{"formula": "Sc5In2Al(100)", "sg": "I4/mmm", "case": "6.7 Å slab", "xc": "PBEsol", "average DOS within approximately ±0.2 eV of the Fermi level [states/eV per atom]": 1.538}
{"formula": "WMoCr(100)", "sg": "P4/nmm", "case": "9.1 Å slab", "xc": "HSE12s+SOC", "remark": "doubtful: it includes the strain energy of another functional's geometry", "γ_surf [J/m2]": 3.88}
{"formula": "Y4PdZn2Al", "sg": "R-3m", "xc": "HSEsol", "average DOS within approximately ±0.2 eV of the Fermi level [states/eV per atom]": 0.499}
{"formula": "Pd2AgSb", "sg": "Fm-3m", "case": "(110) surface, 9.1 Å film", "xc": "HSE06", "electron work function [eV]": 4.60}
{"formula": "ordered PbS0.2Se0.4Te0.4", "sg": "C2/m", "xc": "HSEsol", "computed minimum vertical band gap [eV]": 0.793, "hole effective mass mh* harmonically averaged over directions [mₑ]": 0.150}
{"formula": "RhNiCuGa", "case": "(110) film, about 8 Å thick, with Mn for the outermost Cu", "xc": "PBEsol", "maximum site-projected spin moment [μ_B]": 3.733}
{"formula": "Ti3AlC2 MAX phase", "xc": "LDA", "average DOS within approximately ±0.4 eV of the Fermi level [states/eV per atom]": 0.329}
{"formula": "PdZnF6(11-20)", "sg": "R-3", "case": "10.0 Å slab", "xc": "WC", "ionisation energy [eV]": 8.36}
{"formula": "MoSTe", "sg": "P-6m2", "case": "P substituting for S, 1 in 8", "xc": "HSE06", "computed widest band gap in the vicinity of the Fermi level [eV]": 0.281, "computed highest occupied to lowest unoccupied eigenvalue gap [eV]": 0.000}
{"formula": "Nb2S", "sg": "P4/nmm", "xc": "MVS", "average DOS within approximately ±0.2 eV of the Fermi level [states/eV per atom]": 0.639}
{"formula": "AuCoS2", "sg": "P2/c", "xc": "MACE-MPA-0 (machine-learned potential)", "min. optical phonon freq. at Γ (imag. as negative) [cm^-1]": 52.04}
{"formula": "MgBi2Te4", "case": "lead at the bismuth position in a sheet, on 1 of 8 sublattice sites", "xc": "PBEsol", "remark": "doubtful: it includes the strain energy of another functional's geometry", "energy of substitution [eV]": 0.33}